Computed values

monoclinic HfO2 in P21/c, Y on Hf's site next to interstitial H, net spin 0 μB at charge 0 and 1 μB at charge -1 / HSE06 (remark: one charge is never the lowest (negative U)) / generalized coordinate change ΔQ, charge states 0/-1 2.34 amu^½ Å / largest atom displacement on changing charge state, 0/-1 0.19 Å
N on O's site near the interface of amorphous Al2O3 on amorphous InGa3Zn2O8, 0.2 Å into the amorphous InGa3Zn2O8 from interface 1, at a site bonded to 1 Al + 1 Ga + 1 Zn / HSE06 (remark: one site in one model; a metastable level; the glass itself may hold the carrier; not converged with the cell's size; this method missed its lab check; includes rebonding) / offset ΔQ of the potential energy minima in the configuration coordinate diagram, +1/0 17.9 amu^½ Å
m-zirconium oxide, arsenic atom occupying an oxygen lattice site, on the O site with 4 Zr neighbours at a mean 2.21 Å, net spin 1 μB at charge +4 and 0 μB at charge +3 / HISS (remark: it has rearranged away from the named sites; one charge is never the lowest (negative U)) / generalized coordinate change ΔQ, charge states +4/+3 2.04 amu^½ Å / largest atom displacement on changing charge state, +4/+3 0.10 Å
beta-trisilicon tetranitride in #176, silicon antisite on the nitrogen site complexed with a boron atom occupying a silicon lattice site, on the N site with 3 Si neighbours at a mean 1.73 Å, net spin 0 μB at charge 0 and 1 μB at charge -1 / r2SCAN (remark: the same atoms are lower as another defect; one charge is never the lowest (negative U)) / generalized coordinate change ΔQ, charge states 0/-1 3.02 amu^½ Å / largest atom displacement on changing charge state, 0/-1 0.45 Å
zinc-blende InP in F-43m, Bi on In's site, net spin 0 μB at charge +2 and 1 μB at charge +1 / HISS / generalized coordinate change ΔQ, charge states +2/+1 1.66 amu^½ Å / largest atom displacement on changing charge state, +2/+1 0.09 Å
monoclinic gallia, selenium atom occupying an oxygen lattice site, on the O site with 4 Ga neighbours at a mean 2.01 Å, net spin 0 μB at charge +4 and 1 μB at charge +3, in a metastable form at charge +3 / HSE06 (remark: it has rearranged away from the named sites; one charge is never the lowest (negative U); an unsure charge correction) / generalized coordinate change ΔQ, charge states +4/+3 3.88 amu^½ Å / largest atom displacement on changing charge state, +4/+3 0.35 Å
alpha-quartz SiO2 in P3221, Ge on Si's site next to interstitial Na, net spin 1 μB at charge 0 and 0 μB at charge -1, in a metastable form at charge -1 / HISS (remark: one charge is never the lowest (negative U)) / generalized coordinate change ΔQ, charge states 0/-1 3.29 amu^½ Å / largest atom displacement on changing charge state, 0/-1 0.36 Å
near-interface O vacancy in Al₂O₃/Ge(001), 6.0 Å into the amorphous Al2O3 from interface 2, the lower (001) face of Ge against Al2O3, at a site bonded to 3 Al / HSE06 (remark: one site in one model; one charge is only metastable; includes a wider rearrangement of the stack; not converged with the cell's size; a lower structure may be missing; this method missed its lab check; includes rebonding) / offset ΔQ of the potential energy minima in the configuration coordinate diagram, +2/+1 10.0 amu^½ Å
corundum (aluminium oxide), copper interstitial defect, net spin 1 μB at charge 0 and 0 μB at charge -1, in a metastable form at charge -1 / DD-r²SCAN (remark: one charge is never the lowest (negative U)) / generalized coordinate change ΔQ, charge states 0/-1 6.49 amu^½ Å / largest atom displacement on changing charge state, 0/-1 0.66 Å
hafnon (hafnium orthosilicate), copper atom occupying a hafnium lattice site, net spin 3 μB at charge 0 and 2 μB at charge -1 / DD-r²SCAN (remark: the same atoms are lower as another defect; the spin is unsure) / generalized coordinate change ΔQ, charge states 0/-1 2.71 amu^½ Å / largest atom displacement on changing charge state, 0/-1 0.15 Å
wurtzite AlN in P63mc, interstitial Al, net spin 0 μB at charge +1 and 1 μB at charge 0 / HSE06 / generalized coordinate change ΔQ, charge states +1/0 2.41 amu^½ Å / largest atom displacement on changing charge state, +1/0 0.33 Å
substitutional Zn on an Hf site near the amorphous HfO₂/amorphous InGa₃Zn₂O₈ interface, 5.6 Å into the amorphous HfO2 from interface 2, at a site bonded to 7 O / HSE06 (remark: one site in one model; the glass itself may hold the carrier; includes a wider rearrangement of the stack; involves a charge at which the stack's own anions bond to each other; not converged with the cell's size; this method missed its lab check; includes rebonding) / offset ΔQ of the potential energy minima in the configuration coordinate diagram, +2/0 17.8 amu^½ Å